Computed values

When a regular Ga-O bond near the interface of SiO2 on the polar faces of GaN (0.0 Å into the GaN from interface 1, the Ga face, (0001), of GaN against SiO2, total charge 0, reaction: Ga-O + H2O → Ga-OH + H-O) is calculated with DFT-HSE06 (remark: one path at one site in one model; the end is hardly a minimum; not checked against measurements), the final-state energy, EFS, with the bare neutral site and H2O in the gas phase as the energy zero is -1.13 eV.